| compound | space group | system | method | result |
|---|---|---|---|---|
| triclinic Sc17ZrAs6P9S3 | P1 | - | HISS | mean density of states in a window of roughly ±0.4 eV centred on EF 0.178 states/eV per atom |
| CoCu2Al2 | I4mm | Ni substituting for Co, 1 in 5 | HISS | mean density of states in a window of roughly ±0.4 eV centred on EF 0.193 states/eV per atom; spin polarization P close to the Fermi level -17.15 %; net magnetic moment of the simulation cell (spin only) 6.679 μB; highest spin moment of any atom 1.775 μB |
| monoclinic tungsten diphosphide | C2/m | Cl_P defect (8-fold site), 4.17% Cl | HLE17 | mean density of states in a window of roughly ±0.4 eV centred on EF 0.343 states/eV per atom |
| Nb3Ir | Pm-3n | Mg substituting for Ir, 1 in 8 | r2SCAN+SOC | mean density of states in a window of roughly ±0.4 eV centred on EF 0.727 states/eV per atom |